1. trigonal MnCd₃S₄ in P3m1, #156: r2SCAN calculated band gap 1.65 eV
2. Mg2SiN3 in Cmc21: r2SCAN volume per atom 11.4 Å³ per atom
3. orthorhombic PtLa₂ in Pnma, #62: r2SCAN volume per atom 28.9 Å³ per atom
4. orthorhombic ZnNH in Pmn2₁, #31: r2SCAN volume per atom 11.2 Å³ per atom
5. trigonal CuSr₂H₆ in P3̄m1, #164: r2SCAN volume per atom 11.1 Å³ per atom
6. tetragonal Fe₂CuO₂F₄ in P4₂/mnm, #136: r2SCAN calculated band gap 1.26 eV
7. monoclinic TaTe₂ in C2/m, #12: r2SCAN+rVV10 ρ 9.09 g/cm3, formation energy with respect to competing phases 20 meV per atom, crystal binding energy relative to isolated atoms 4.86 eV per atom, DOS at E_F 0.45 per eV per atom; vs experiment: TaTe2 (phase not stated): density = 9.4 g/cm³ (monoclinic)
8. K3GaF6 in Fm-3m: HSE06 net magnetic moment μ 0.00 μB/atom
9. monoclinic TiFeSiO₅ in C2/c, #15: r2SCAN+U net magnetic moment μ 0.00 μB/atom
10. ReH3CO3 in Pmn21: r2SCAN+rVV10 magnitude of the lattice energy 71.8 kJ mol⁻¹, non-dispersion-corrected lattice energy 37.1 kJ mol⁻¹
11. GaGeTe in R-3m: r2SCANh formation energy -0.32 eV per atom
12. cubic Tl₂SiCl₆ in Fm3̄m, #225: r2SCAN+rVV10 net magnetic moment μ 0.00 μB/atom
13. tetragonal SnMgK in P4/nmm, #129: r2SCAN volume per atom 33.3 Å³ per atom
14. Ruddlesden-Popper Co₂K₃F₇: r2SCAN linear response spin-wave bandwidth (linear response) 42 meV, Weiss constant θ from linear-response J_ij -234 K, spin-wave velocity v_sw from linear-response theory 16.8 km/s
15. tetragonal GaZn₂AuPo₄ in I4̄, #82: r2SCAN+rVV10 formation energy -0.13 eV per atom
16. TiVF6 in R-3: r2SCAN+U fit to orders, Monte Carlo T_C (energy-mapping method) 76 K
17. UTi2O6 in C2/m: r2SCAN+rVV10 ρ 6.40 g/cm3, formation energy with respect to competing phases -3 meV per atom, crystal binding energy relative to isolated atoms 7.15 eV per atom; vs experiment: density = 6.36 g/cm³ (brannerite, single crystal, X-ray density)
18. tetragonal Cu₄Pr₂As₅ in I4/mmm, #139: r2SCAN volume per atom 18.9 Å³ per atom
19. LiYSiO4 in P21/c: r2SCAN ρ 4.01 g/cm3, formation energy with respect to competing phases 42 meV per atom, crystal binding energy relative to isolated atoms 6.33 eV per atom
20. tetragonal BeSrF₄ in I4₁/amd, #141: r2SCAN net magnetic moment μ 0.00 μB/atom
21. monoclinic Fe₂Ca₂NaO₅ in C2, #5: r2SCAN+U volume per atom 11.6 Å³ per atom
22. trigonal Dy₄Li₆S₉ in P3m1, #156: r2SCAN ρ 4.30 g/cm3, formation energy with respect to competing phases 38 meV per atom
23. Na5Tl2Cl7 in Cmmm: r2SCAN formation energy -1.80 eV per atom
24. Cs3SbS4 in Cmc21: r2SCAN net magnetic moment μ 0.00 μB/atom
25. tetragonal GaCuTh in I4₁md, #109: PBEsol net magnetic moment μ 0.00 μB/atom
26. Mn2BrCl3 in P21: r2SCAN+U+rVV10 formation energy -1.52 eV per atom
27. tetragonal MnCa₄O₅ in P4/nmm, #129: r2SCAN+U volume per atom 13.2 Å³ per atom
28. Na4IrO4 in I4/m: r2SCAN volume per atom 13.2 Å³ per atom
29. cubic NaCsSiF₆ in F4̄3m, #216: r2SCAN+rVV10 net magnetic moment μ 0.00 μB/atom
30. hexagonal GaFe₂ in P6₃/mmc, #194: PBE volume per atom 12.5 Å³ per atom
31. monoclinic MgNaCsO₂ in C2/c, #15: r2SCAN net magnetic moment μ 0.00 μB/atom
32. NdCu3Fe4O12 in Im-3: r2SCAN+U formation energy -1.62 eV per atom